First-principles data

When the gas-phase dissociative ionization e⁻ + WHF5 → WHF4 + F⁺ + 2 e⁻ is calculated with CCSD(T)//ωB97X-D3(BJ) (remark: not checked against measurements), the thermodynamic threshold (T = 0 K) is 21.59 eV.
We ran B2GP-PLYP-D3(BJ)//ωB97X-D3(BJ) on the gas-phase dissociative electron attachment e⁻ + B(vinyl)Cl2 → B(vinyl)Cl⁻ + Cl (remark: not checked against measurements; a ground state's spin is unsure) and found that its thermodynamic threshold (T = 0 K) is 4.53 eV.
We ran ωB97M-V//ωB97X-D3(BJ) on the gas-phase dissociative electron attachment e⁻ + Nb(NtBu)(NEt2)2 → Nb(NtBu)(NEt2) + NEt2⁻ (remark: not checked against measurements; a ground state's spin is unsure) and found that its thermodynamic threshold (T = 0 K) is 3.29 eV.
We ran CCSD(T)//ωB97X-D3(BJ) on H atom elimination from SnH(NH2)3 upon gas-phase electron capture to leave the Sn(NH2)3⁻ anion (remark: not checked against measurements) and found that its thermodynamic threshold (T = 0 K) is 0.95 eV.